Simulation summary

Compound & Space group & Method & net magnetization [μB per atom] \\
\hline
elpasolite dipotassium sodium aluminum hexafluoride & - & r2SCAN meta-GGA & 0.00 \\
rhombohedral Tl3Fe5O10 & R3 & r²SCAN+U & 0.28 \\
tetragonal Ba2ZnN2 & I4/mmm & DFT (PBE) & 0.00 \\
tetragonal BaAg2Sc2S5 & P4/mmm & r2SCAN meta-GGA & 0.00 \\